compound; space group; method; energy separation between the two highest valence bands [eV]
Ag2Mg(SeO3)2; C2/m; DFT (r2SCAN); 0.39
tetragonal HfO8Si2Zr; I-4m2; DFT (r2SCAN); 0.17
orthorhombic GeMg2N4Si; Pmn21; DFT (r2SCAN); 0.15
C14H10Cl2N4; C2/c; r²SCAN+rVV10; 0.00
Sr2Ca2P2O; I4/mmm; DFT (r2SCAN); 0.00
tetragonal AlCu2InSe4; I-42m; DFT (r2SCAN); 0.00
tetragonal La2O5RaZn; I4/mcm; DFT (r2SCAN); 0.00
orthorhombic Cs6SeTe2; Immm; r²SCAN+rVV10; 0.00
C13H13FN2O3; P-1; r²SCAN+rVV10; 0.25
monoclinic AsBr6Na3; P21/c; r²SCAN+rVV10; 0.00
monoclinic GeHg4S6; Cc; r²SCAN+rVV10; 0.01
rhombohedral As6CaO24Ti4; R-3; DFT (r2SCAN); 0.00
monoclinic CsPbS4V; P21/m; r²SCAN+rVV10; 0.00
rhombohedral Ag3As2Na2Rb; R-3m; r²SCAN+rVV10; 0.00
CuAs2; P21/c; DFT (r2SCAN); 0.18
rhombohedral Rb4SSe; R-3m; r²SCAN+rVV10; 0.00
rhombohedral Cs2F12In3Li; R-3m; DFT (r2SCAN); 0.00
monoclinic IrPSe; P21/c; DFT (r2SCAN); 0.33
monoclinic CaGeMg3N4; Cm; DFT (r2SCAN); 0.29
orthorhombic LiS4Sm2Tl; Cmcm; r²SCAN+rVV10; 0.00
KInSiS4; Cmcm; r²SCAN+rVV10; 0.34
rhombohedral PrRbSSe; R3m; r²SCAN+rVV10; 0.00
Cs3LaBr6; C2/c; r²SCAN+rVV10; 0.00
C7H5BrN2S; P-1; r²SCAN+rVV10; 0.00